Calculated properties

Crystal & Symmetry & Theory & Result & expt. \\
\hline
HfPt6In & P4/mmm, #123 & r2SCAN & imaginary part of the interband dielectric function at 3 eV 21; imaginary part of the interband dielectric function at 5 eV 9.2 & - \\
BaPd4P2 & P42/mnm & r2SCAN & average Ba Bader charge 1.26 e; average Pd Bader charge -0.14 e; average P Bader charge -0.35 e & - \\
Zr2TiSi2 & P4/mbm, #127 & r2SCAN & average Zr Bader charge 1.26 e; average Ti Bader charge 0.93 e; average Si Bader charge -1.72 e & - \\
Zr10Ga6N & P-31m, #162 & r2SCAN & elastic constant C11 222 GPa; elastic constant C12 99.3 GPa; elastic constant C13 82.0 GPa; elastic constant C33 149 GPa; elastic constant C44 72.0 GPa; elastic constant C15 14.3 GPa & - \\
CaYRhPt & F-43m & r2SCAN & NN Ca–Pt separation 2.97 Å; NN Ca–Rh separation 2.97 Å; NN Y–Rh separation 2.97 Å & - \\
CsLiSbCl6 & P312, #149 & r²SCAN+rVV10 shifted to the HSE06 gap & ordinary index no at 589 nm (E ⊥ c) 1.89; RI at 589 nm (along c) 1.83 & - \\
La2MgNbO6 & P21/c & r²SCAN shifted to the HSE06 gap & refractive index at 589 nm at 7° to the c axis 1.56; refractive index nb at 589 nm 1.88; refractive index (589 nm, nearly ⊥ bc plane) 1.76 & - \\
AlAsO4 & Cmmm & r2SCAN & E above hull 11 meV per atom; E_coh 5.14 eV per atom; mass density 5.13 g/cm^3 & AlAsO4 (alarsite, P3121): density 3.32 g/cm³ \\
Na2Hg(HF2)F4 & Pnnm & r2SCAN & average QTAIM atomic volume of Na 8.1 Å³; average QTAIM atomic volume of Hg 17.8 Å³; average QTAIM atomic volume of H 0.9 Å³; average QTAIM atomic volume of F 16.3 Å³ & - \\
SrMg14NiO16 & Pmmm, #47 & r²SCAN+U & net spin moment 0.00 μB/atom & - \\
Sc2S2IBr & Pmm2, #25 & r²SCAN+rVV10 & hole DOS effective mass 0.86 m_0; effective density of states in the valence band at 300 K 2e+19 cm^-3; VB1–VB2 splitting 0.28 eV & - \\
MnFeRuGa & Cm, #8 & r2SCAN & product of resistivity and electron mean free path along the least favourable axis 82.9 ×10⁻¹⁶ Ω m² & - \\
Ca2Zn & I4/mmm, #139 & r2SCAN & magnitude of the Zn quadrupole coupling constant 0.732 MHz; highest nuclear quadrupole resonance frequency of zinc 0.220 MHz & - \\
Ca3In2Bi4 & Pnnm, #58 & r²SCAN+rVV10 & n(In 5s) per atom summed over filled states 1.2; DOS-weighted average of E − EF over occupied In 5s states -5.96 eV; n(In 5p) per atom summed over filled states 1.9; n(Bi 6s) per atom summed over filled states 1.7; DOS-weighted average of E − EF over occupied Bi 6s states -10.99 eV; n(Bi 6p) per atom summed over filled states 4.2 & - \\
Ca3Zn9Al2 & Immm, #71 & r2SCAN & Fermi-level DOS projected onto Ca 3d orbitals (per eV per Ca atom) 0.56; Fermi-level DOS projected onto Zn 3d orbitals (per eV per Zn atom) 0.008; Fermi-level DOS projected onto Al 3p orbitals (per eV per Al atom) 0.36 & - \\
YScZnGa & F-43m, #216 & r2SCAN & formation enthalpy -0.53 eV per atom & - \\
Cs2K2ZnBi2 & R-3m, #166 & r²SCAN+SOC & Eg (r2SCAN+SOC) 0.75 eV & - \\
Cr4GaGeN2 & P-6m2 & r2SCAN & n(Ge 4s) per atom summed over filled states 1.4; DOS-weighted average of E − EF over occupied Ge 4s states -9.39 eV; n(Ge 4p) per atom summed over filled states 2.8; DOS-weighted average of E − EF over occupied Ge 4p states -4.18 eV; n(N 2p) per atom summed over filled states 4.2; DOS-weighted average of E − EF over occupied N 2p states -5.78 eV & - \\
Eu6RuO12 & R-3 & r2SCAN & net spin moment 2.00 μB/atom & - \\
TlAl(SO4)2 & P-3m1, #164 & r²SCAN shifted to the HSE06 gap+SOC & E_onset (direct absorption, α = 1/μm) 6.77 eV; theoretical energy difference ΔE (absorption onset minus band gap) 0.44 eV; E_onset (direct absorption, α = 10/μm) 6.94 eV; α_dir(589 nm) 0.00 per μm; limiting efficiency of a 0.5-micrometre-thick solar cell based on the direct absorption spectrum 0.0 % & - \\
Ca2La3NpN6 & P-1, #2 & r2SCAN & n(La 5d) per atom summed over filled states 1.5; DOS-weighted average of E − EF over occupied La 5d states -2.54 eV; n(La 4f) per atom summed over filled states 0.2; DOS-weighted average of E − EF over occupied La 4f states -2.01 eV; n(Np 6d) per atom summed over filled states 1.8; DOS-weighted average of E − EF over occupied Np 6d states -3.00 eV & - \\
BaCaSn2O6 & Pmc21 & r2SCAN & n(Ba 5p) per atom summed over filled states 5.9; band center ε_5p − E_VBM of occupied Ba states -9.95 eV; n(Sn 5s) per atom summed over filled states 0.6; band center ε_5s − E_VBM of occupied Sn states -6.47 eV; n(Sn 5p) per atom summed over filled states 0.9; band center ε_5p − E_VBM of occupied Sn states -3.69 eV & - \\
Cu3TeS3Cl & R3m & r²SCAN shifted to the HSE06 gap & ordinary index no at 589 nm (E ⊥ c) 3.60; RI at 589 nm (along c) 2.90 & - \\
Tl2VBrCl5 & Imm2, #44 & r²SCAN+U+rVV10 & hole effective mass along b 0.64 m_0; hole effective mass along [100] 4.6 m_0; m*h,∥c 10 m_0 & - \\
La2MgPd2 & P4/mbm, #127 & r2SCAN & ratio of absorption cross-section to particle volume for a small sphere suspended in water at wavelengths of 400 to 700 nm 22 μm²/μm³; ratio of absorption cross-section to particle volume for a small sphere suspended in water at wavelengths of 700 to 1350 nm 5.4 μm²/μm³ & - \\
NbRu5Ga4 & P4/mmm & r2SCAN & average QTAIM atomic volume of Nb 11.9 Å³; average QTAIM atomic volume of Ru 16.7 Å³; average QTAIM atomic volume of Ga 11.2 Å³ & - \\
B8S16 & P2_1/c, #14 & r²SCAN+rVV10 & formation enthalpy -0.44 eV per atom & - \\
Sc6Zn2Ga & Immm, #71 & r2SCAN & shortest Zn–Zn distance 2.41 Å; NN Sc–Zn separation 2.67 Å; NN Sc–Ga separation 2.88 Å & - \\
Fe2Co7Ni & C2/m, #12 & r2SCAN & principal EFG component Vzz at the Fe site -1.34 ×10²¹ V/m²; Fe quadrupolar asymmetry parameter ηQ 0.09; principal EFG component Vzz at the Ni site -0.98 ×10²¹ V/m²; Ni quadrupolar asymmetry parameter ηQ 0.47; magnitude of the Ni quadrupole coupling constant 3.82 MHz; highest nuclear quadrupole resonance frequency of nickel 1.98 MHz & - \\
Hg(SeH)Br & Cm & r²SCAN+rVV10 & n(Hg 5d) per atom summed over filled states 9.9; band center ε_5d − E_VBM of occupied Hg states -6.31 eV; n(H 1s) per atom summed over filled states 0.6; band center ε_1s − E_VBM of occupied H states -4.80 eV; n(Se 4p) per atom summed over filled states 4.6; band center ε_4p − E_VBM of occupied Se states -2.74 eV & - \\
C24H35I2NO5 & P1, #1 & r²SCAN+rVV10 & E above hull 167 meV per atom; E_coh 4.53 eV per atom; mass density 1.69 g/cm^3; heat of formation with spin-orbit effects included -0.220 eV per atom & - \\
KCdZn2(BO3)2F & P-31c & r2SCAN & electron eff. mass (ab plane) 0.44 m_0; electron effective mass along c 0.56 m_0 & - \\